First-principles data

Within r2SCAN+rVV10, hydroxylated monoclinic ZrO2(001), with 7.5 bridging OH per nm², after replacing 0.9 OH per nm² by Cl (1.07 nm² cell) (remark: from a provisional projection) is found to have an initial-state average ICOHP of the back bonds to O left unbroken, for surface Zr that gains 1 added Cl neighbours of -4.35 eV and a ⟨ICOHP⟩ of intact Zr–O backbonds, after modification, surface Zr with 1 added Cl of -4.46 eV.